crystal & symmetry & functional & remark & E$_{mix}$ (ref. Sr$_2$CrReO$_6$ and Pb$_2$CrReO$_6$, both Fm-3m) [meV per atom] \\
\hline
SrPbCrReO6 & F-43m & MACE-MPA-0 (machine-learned potential) & doubtful: the cell and its end members may not have kept one structure & 8.917 \\